Calculated properties

| Compound | Case | Functional | Remark | +4/+3 transition energy above the valence-band top of single-layer WS2 [eV] | +2/+1 transition energy above the valence-band top of single-layer WS2 [eV] |
|---|---|---|---|---|---|
| S replacing O near the interface of amorphous HfO2 on a single WS2 layer | at a depth of 3.0 Å in amorphous HfO2 from interface 1, 3-fold coordinated by Hf | r2SCAN+rVV10 | one site in one model; a metastable level in HSE06; includes a wider rearrangement of the stack; not converged with the cell's size; the same calculation in HSE06 missed its lab check | 1.40 | 1.49 |